First-principles data

orthorhombic Sr$_2$BN$_2$F (100) [Pnma], outermost layer Sr, subsurface F / r²SCAN / calculated gap at face: 1.74 eV
phenacite-type trigermanium tetranitride (0001), outermost layer Ge$_3$N$_4$, subsurface Ge$_3$N$_4$ / r²SCAN / calculated gap at face: 1.64 eV
FeNbF6 [P-1], (01-1) surface, ending in F over 2 F / r2SCAN+U / calculated gap at face: 0.47 eV
monoclinic CaP$_4$ (10$\bar{2}$) [P2$_1$/c], outermost layer P, subsurface P and Ca / r²SCAN / calculated gap at face: 0.00 eV
rhombohedral In$_3$GaO$_6$ (11$\bar{2}$0) [R$\bar{3}$], outermost layer In, subsurface O / r²SCAN / calculated gap at face: 1.61 eV
HgCd2S3 [Cmc21], (110) surface, ending in HgCdS2 over Cd2S2 / r2SCAN+rVV10 / calculated gap at face: 0.99 eV
rhombohedral Sc$_2$S$_3$ (discandium trisulfide) [R$\bar{3}$], (10$\bar{1}$1) facet, outermost layer a half layer of Sc, subsurface S and S / r²SCAN / calculated gap at face: 1.79 eV
hexagonal LuCuO$_2$ (11$\bar{2}$0) [P6$_3$/mmc], outermost layer LuCuO$_2$, subsurface LuCuO$_2$ / r²SCAN / calculated gap at face: 2.19 eV
orthorhombic Cs$_2$CrO$_4$ (dicesium chromate) [Pnma], (100) facet, outermost layer Cs, subsurface O / r²SCAN / calculated gap at face: 3.31 eV
orthorhombic LiZnPO$_4$ (lithium zinc orthophosphate) [Pna2$_1$], (010) facet, outermost layer O, subsurface LiZnPO$_2$ / r²SCAN / calculated gap at face: 4.25 eV
orthorhombic Sn$_2$IF$_3$ (100) [Cmcm], outermost layer a half layer of Sn$_2$IF$_3$, subsurface Sn$_2$IF$_3$ / r²SCAN / calculated gap at face: 2.81 eV
triclinic C$_6$H$_8$Ag$_2$N$_4$O$_6$S (11$\bar{1}$) [P$\bar{1}$], outermost layer H (out of HO$_2$), subsurface CNO, 2 H, 2 O (out of HO$_2$) and AgH / r2SCAN+rVV10 / calculated gap at face: 1.34 eV
orthorhombic Na$_2$CrO$_4$ (sodium chromate(VI)) [Cmcm], (010) facet, outermost layer a half layer of O, subsurface Na / r²SCAN / calculated gap at face: 2.83 eV
tetragonal BaAu$_2$S$_2$ (103) [I4$_1$/amd], outermost layer a half layer of Au, subsurface S / r2SCAN+rVV10 / calculated gap at face: 1.79 eV
tetragonal RuGa$_3$ (100) [P4$_2$/mnm], outermost layer a half layer of Ga, subsurface RuGa$_2$ / r²SCAN / calculated gap at face: 0.00 eV
rhombohedral Ba2EuTaO6 [R-3], (11-20) surface, top layer half a plane of O, then O / r²SCAN / calculated gap at face: 0.14 eV
hexagonal LaSeF (lanthanum fluoroselenide) [P6$_3$/mmc], (10$\bar{1}$1) facet, outermost layer a half layer of Se, subsurface F / r²SCAN / calculated gap at face: 1.95 eV
monoclinic Sr$_5$W$_3$O$_{14}$ (001) [Cc], outermost layer Sr, subsurface Sr and O / r²SCAN / calculated gap at face: 2.32 eV
triclinic Sr$_2$Sc$_2$(B$_2$O$_5$)(BO$_3$)$_2$ (102) [P$\bar{1}$], outermost layer O, subsurface O and 2 O / r²SCAN / calculated gap at face: 4.50 eV
tetragonal LaOCl [P4/nmm], (103) surface, ending in Cl over LaO / r²SCAN / calculated gap at face: 4.33 eV
orthorhombic LiLa$_4$NiO$_8$ (010) [Cmmm], outermost layer 2 O, subsurface 2 La / r2SCAN+U / calculated gap at face: 1.88 eV
ilmenite-type NiMnO$_3$ (10$\bar{1}$4) [R$\bar{3}$], outermost layer O, subsurface 2 O / r2SCAN+U / calculated gap at face: 1.29 eV
monoclinic Ca$_2$ZrSi$_4$O$_{12}$ (100) [P2$_1$/m], outermost layer Ca, subsurface 4 O, 4 Si, 2 O, O, O, 4 O and Ca$_2$Zr$_2$ / r²SCAN / calculated gap at face: 3.46 eV
chalcopyrite BeSiAs$_2$ (101), outermost layer a half layer of As, subsurface Be / r²SCAN / calculated gap at face: 0.72 eV
tetragonal Sr$_2$ZnGe$_2$OS$_6$ (201) [P$\bar{4}$2$_1$m], outermost layer S, subsurface S / r²SCAN / calculated gap at face: 1.97 eV
tetragonal AgMg$_2$AlTe$_4$ (001) [I$\bar{4}$2m], outermost layer a half layer of Mg, subsurface 2 Te / r2SCAN+rVV10 / calculated gap at face: 1.83 eV
Li4TeO5 [P-1], (-121) surface, ending in 0.5 O (out of Li4TeO5) over Li4TeO4.5 (out of Li4TeO5) and Li4TeO5 / r²SCAN / calculated gap at face: 2.36 eV
tetragonal MgHg$_2$CdS$_4$ (001) [I$\bar{4}$2m], outermost layer a half layer of Hg, subsurface 2 S / r2SCAN+rVV10 / calculated gap at face: 1.12 eV
rhombohedral Ba$_2$NF (10$\bar{1}$4) [R$\bar{3}$m], outermost layer Ba, subsurface NF / r²SCAN / calculated gap at face: 1.20 eV
weberite-type La$_3$TaO$_7$ (011) [Cmcm], outermost layer O, subsurface 2 O / r²SCAN / calculated gap at face: 3.83 eV
monoclinic CsCeF$_5$ (001) [P2$_1$/c], outermost layer CsF, subsurface Cs / r²SCAN / calculated gap at face: 2.62 eV
rhombohedral K$_4$HgAs$_2$ (10$\bar{1}$1) [R$\bar{3}$m], outermost layer K, subsurface K and As / r2SCAN+rVV10 / calculated gap at face: 1.07 eV